compound, symmetry, theory, result
trigonal Ca2MgS3, P-3m1, HSE06 hybrid DFT, calculated least direct gap 4.44 eV; calculated band gap with spin-orbit coupling 3.56 eV
trigonal Ba3SrSi2O8, P-3m1, HSE06 hybrid DFT, calculated least direct gap 6.17 eV; calculated band gap with spin-orbit coupling 6.15 eV
rhombohedral Np6PuN12, R-3, HSE06 hybrid DFT, calculated least direct gap 1.13 eV
perovskite FeTiO3, Pnma, HSE06 hybrid DFT, calculated least direct gap 2.03 eV